Calculated properties

## Mo diffusion along the coincidence interface of Ru(0001) with O-terminated α-quartz SiO2(0001), 13:4 coincidence cell, rotation angle 13.9°, SiO2 strained by -0.9% and -0.9%
RPBE results
remark: the same calculation in r2SCAN missed its lab check; an idealized interface; a lower path may exist
Mo–V pair migration energy along [2-1-10] (Ru sites): 2.61 eV
Mo–V pair migration energy along [01-10] (Ru sites): 2.61 eV